Calculated properties

## Ba7RhAu4 in Cm
r²SCAN results
electronic density of states N(EF) with SO coupling: 0.66 per eV per atom

## Li8ZrO6 in R-3
r²SCAN results
average electron effective mass: 3.10 m0